DFT results

[LC-ωPBE-D3(BJ)/SMD//B3LYP-D4] Ga-P bond breaking by H2O in the water-solvated Ga(OH)2(H2O)-PH2 cluster model of GaP, 1 further explicit water, in pure water, hydrolysis (remark: this method missed its lab check; the change with temperature is unreliable; the metal has fewer neighbors than in many solids, so may react far more easily than its film; the metal may hold too few waters; ωB97M-V's barriers on metals are below measured ones): decadic logarithm of the Eyring–Polanyi rate per bond in s⁻¹ at 80 °C in neat water = 2.6, decadic logarithm of the Eyring–Polanyi rate per bond in s⁻¹ at 160 °C in neat water = 3.1
[HSE06 ΔSCF on r2SCAN geometries] low-density amorphous InGaZnO4 (4.75 g/cm³), O atom (of those within 4 Å) whose 1s level changes most at interstitial H (charge -1) (remark: not checked against measurements; a learned potential made the glass; without the cell's charged background, about 0.2 eV higher per unit of positive charge; some sites aren't minima in HSE06; some sites include a lasting rearrangement of the glass; most sites probably have a lower form): site-averaged O 1s CLS in 2 In + 1 Ga + 1 Zn coordination (3 sites, site BE minus mean O BE in the defect-free film) = -0.02 eV, average O 1s BE shift for the 4 sites with 2 In and 1 Zn nearest neighbors (vs. the O mean in the defect-free film) = -0.80 eV, site-averaged O 1s CLS in 1 In + 1 Ga + 1 Zn coordination (7 sites, site BE minus mean O BE in the defect-free film) = -0.72 eV
[PBE0-D3(BJ)//ωB97X-D3(BJ)] the gas-phase dissociative electron attachment e⁻ + MoCl5(OMe2) → MoCl4(OMe2)⁻ + Cl (remark: not checked against measurements): E_th (thermochemical, 0 K) = -0.80 eV
[PBEsol] coherent, periodic multilayer of rock-salt-type MgO and BeO with layers parallel to (001), alternating 3 and 1 cation layers, zero stress, space group P21, pseudocubic axes with a ≤ b (remark: the same calculation in PBEsol on the r2SCAN+rVV10 structure missed its lab check; functionals give different space groups): ε_∞,aa = 3.17, ion-clamped dielectric constant along b = 3.18, optical dielectric constant along the c axis = 3.27
[HSE06 on r2SCAN+rVV10 geometries] polar orthorhombic (Pca21) ZrO2 with Yb on 6.25% of the cation sites and compensating vacancies on 1.56% of the O sites, stress-free, one quasi-random Zr30Yb2O63 cell, uniform polarization reversal through the tetragonal structure (remark: 4f levels left out): calculated bandgap (at the transition state) = 5.23 eV
[r2SCAN + one-dimensional multiphonon theory with HSE06 coupling] beta-Ga2O3 (C2/m), vacancy of Ga, on the Ga site with 4 O neighbours at a mean 1.84 Å, net spin 2 μB at charge -1 and 1 μB at charge -2, in a metastable form at charge -1 (remark: one charge is never the lowest (negative U); the host also self-traps holes; from an extrapolated curve; near or past the s-wave limit, so it only shows fast capture; depends on where the coupling is taken; such values missed their lab check badly, and real capture can be far faster): hole capture cross section by direct multiphonon emission at 300 K for the defect in charge state -2 = 1.3e-13 cm²
[r2SCAN+rVV10] polar orthorhombic ZrO2 (space group 29) with cation-site Fe at 6.25% and compensating O vacancies on 1.56% of the O sublattice, fully relaxed, single Zr30Fe2O63 SQS (remark: not checked against measurements): Hill-averaged bulk modulus = 205 GPa, polycrystalline shear modulus in the Hill approximation = 96 GPa
[r2SCAN+rVV10] amorphous SiCN:H with a hydrogen content of 39 at.% (simulation cell Si36N22C28H54), reaction Si-N + H2S → Si-SH + H-N of one molecule with one Si-N bond, at one 1.81 Å bond picked as typical, with the attacked Si bonded to 1 H, 1 N and 2 C, and the leaving N to 3 Si at angles of 109° and 123° to the bond, in the product (remark: the glass is a bond-switching model): distance of the departing nitrogen atom from the attacked silicon atom = 2.47 Å, Si···S separation of the attacked centre and the guest molecule's S = 2.21 Å, S(molecule)–H(transferred) distance = 3.77 Å, r(leaving N···transferred H) = 1.02 Å